Computed values

Calculations on Ti$_{2}$AuIn (P4/mmm) with r2SCAN yield a μ$_{0M}$ of 0.36 T and a spin polarization at the Fermi level of 35 %.
Calculations on FeNiRh6 (P4/mmm) with r2SCAN yield a μ$_{0M}$ of 0.76 T and a spin polarization at the Fermi level of -29 %.
Calculations on Pa3PuO8 (Pm-3m) with r2SCAN+U yield a μ$_{0M}$ of 0.50 T and a spin polarization at the Fermi level of 96 %.
Calculations on BaLa$_{7}$Mn$_{8}$O$_{24}$ (Pm$\bar{3}$m) with r2SCAN+U yield a μ$_{0M}$ of 0.76 T and a spin polarization at the Fermi level of 100 %.
With r2SCAN, we obtain for VRuB (P$\bar{6}$2m) a μ$_{0M}$ of 0.19 T and a spin polarization at the Fermi level of 44 %.
Calculations on InTi$_{5}$Se$_{8}$ (C2/m) with r2SCAN yield a μ$_{0M}$ of 0.15 T and a spin polarization at the Fermi level of 33 %.
Calculations on YSc$_{4}$Mg (P4/mmm) with r2SCAN yield a μ$_{0M}$ of 0.058 T and a spin polarization at the Fermi level of -18 %.
With r2SCAN, we obtain for Sc$_{3}$Co$_{8}$Cu (R3m) a μ$_{0M}$ of 0.77 T and a spin polarization at the Fermi level of -60 %.
Calculations on Cu$_{2}$AsS$_{4}$ (I$\bar{4}$2m) with r2SCAN yield a μ$_{0M}$ of 0.053 T and a spin polarization at the Fermi level of -30 %.
With r2SCAN, we obtain for NiPd2Pt (P4mm) a μ$_{0M}$ of 0.42 T and a spin polarization at the Fermi level of -52 %.
With r2SCAN+rVV10, we obtain for KEuI3 (Cmcm) a μ$_{0M}$ of 0.39 T.
Calculations on SrPtOsO6 (P312) with r2SCAN yield a μ$_{0M}$ of 0.18 T.
Calculations on FePd$_{5}$ (P$\bar{6}$2m) with r2SCAN yield a μ$_{0M}$ of 0.67 T and a spin polarization at the Fermi level of -56 %.
Calculations on Mn2CoSi (I4/mmm) with r2SCAN yield a μ$_{0M}$ of 0.76 T and a spin polarization at the Fermi level of 100 %.
Calculations on Ti$_{4}$CoNi$_{3}$ (Pmma) with r2SCAN yield a μ$_{0M}$ of 0.14 T and a spin polarization at the Fermi level of 21 %.
With r2SCAN+rVV10, we obtain for NaLi$_{2}$PuBr$_{6}$ (R3) a μ$_{0M}$ of 0.21 T.
With r2SCAN+U, we obtain for CuNi$_{2}$F$_{6}$ (C2/m) a μ$_{0M}$ of 0.19 T.
With r2SCAN, we obtain for Rb$_{3}$Ca(AsO$_{4}$)$_{2}$ (C2/m) a μ$_{0M}$ of 0.049 T.
With r2SCAN, we obtain for La$_{2}$Ni$_{4}$IrSn$_{3}$ (P$\bar{4}$m2) a μ$_{0M}$ of 0.063 T and a spin polarization at the Fermi level of -17 %.
Calculations on Mn$_{3}$Fe$_{2}$V(PO$_{4}$)$_{6}$ (P1) with r2SCAN+U yield a μ$_{0M}$ of 0.54 T.
With r2SCAN, we obtain for La$_{5}$Sc$_{4}$Ag$_{4}$ (I4/m) a μ$_{0M}$ of 0.096 T and a spin polarization at the Fermi level of -17 %.
With r2SCAN+rVV10, we obtain for monoclinic K2Cr2USe6 (C2/m, #12) a μ$_{0M}$ of 0.32 T.
Calculations on CrRu$_{6}$Ga$_{5}$ (Immm) with r2SCAN yield a μ$_{0M}$ of 0.068 T and a spin polarization at the Fermi level of 37 %.
With r2SCAN, we obtain for Ba$_{2}$SrCa$_{7}$ (Cmmm) a μ$_{0M}$ of 0.005 T and a spin polarization at the Fermi level of -8 %.
Calculations on Ni2Ti3V(PO4)6 (P1) with r2SCAN+U yield a μ$_{0M}$ of 0.081 T.
Calculations on Ac$_{2}$GaSi (P2$_{1}$/m) with r2SCAN yield a μ$_{0M}$ of 0.001 T and a spin polarization at the Fermi level of 7 %.
With r2SCAN, we obtain for G-phase Ti$_{6}$Co$_{7}$Al$_{16}$ a μ$_{0M}$ of 0.11 T and a spin polarization at the Fermi level of -51 %.
With r2SCAN, we obtain for Co$_{2}$NiIr (P2/m) a μ$_{0M}$ of 1.24 T and a spin polarization at the Fermi level of -51 %.
Calculations on Sr3CePu2N6 (C2/m) with r2SCAN yield a μ$_{0M}$ of 0.46 T.
Calculations on C$_{30}$H$_{24}$Mo$_{4}$N$_{6}$Ni$_{2}$O$_{14}$ (P$\bar{1}$) with r2SCAN+rVV10 yield a μ$_{0M}$ of 0.056 T.
With r2SCAN+U, we obtain for Cr$_{2}$P$_{4}$O$_{13}$ (P2$_{1}$/c) a μ$_{0M}$ of 0.31 T.
With r2SCAN, we obtain for CoNiPt$_{4}$ (P4/mmm) a μ$_{0M}$ of 0.63 T and a spin polarization at the Fermi level of -56 %.